Calculated properties

[DFT (r2SCAN)] interstitial O in amorphous InGaZnO4, charge -1, with O bonded to Zn at 2.11 Å, In at 2.13 Å, In at 2.21 Å (remark: a learned potential made the glass): atoms-in-molecules (AIM) charge on that oxygen atom = -0.94 e